Calculated properties

With HISS, we obtain for a sheet of Bi2S3Sb4Te6 [Cm] (1 layer) an electron effective mass of 0.17 m_0.